DFT results

## gaseous As(SH)⁺, doublet, cation of: (sulfanyl)arsenic
ωB97X-D3(BJ) results
As–S separation: 2.072 Å